Simulation summary

- fergusonite LaNbO4 (C2/c): DFT-PBEsol mean La–neighbor distance (8 nearest neighbors) 2.482 Å